DFT results

Task: estimate the PET-OMat-S (machine-learned potential) result for SnSi6C7 [R3m].
Answer: elastic constant C44 134.3 GPa

Q: What does DFT-PBE give for YCoO3 [R-3c]?
A: The elastic constant C44 is 105.5 GPa, the maximum phonon frequency at Γ (simulation cell) is 628.7 cm⁻¹, the Voigt-Reuss-Hill Poisson ratio ν_VRH is 0.308, the v_L (polycrystal) is 7.096 km/s, the transverse wave speed c_T in a polycrystalline solid is 3.738 km/s and the Debye characteristic temperature from elastic data is 569.9 K.

Task: estimate the PET-OMat-S (machine-learned potential) result for β-tritin tetranitride [P63/m].
Answer: elastic constant C44 20.21 GPa

Q: What does PET-OMAD-S (machine-learned potential) give for hexagonal RbBa2PCl2 [P-6m2]?
A: The elastic constant C44 is 12.72 GPa.

Q: What does DFT-PBE give for phenacite-type trigermanium tetranitride?
A: The elastic constant C44 is 65.67 GPa.

Task: estimate the DFT-PBEsol result for trigonal Sn2SiGe3 [P3m1].
Answer: elastic constant C44 32.91 GPa

Task: estimate the MEAM (force field) result for hexagonal CoCu [P63/mmc].
Answer: elastic constant C44 57.58 GPa

Task: estimate the PET-OMat-S+D3(BJ) (machine-learned potential) result for InGaSe3 [R3m].
Answer: elastic constant C44 9.78 GPa and Voigt-Reuss-Hill Poisson ratio ν_VRH 0.297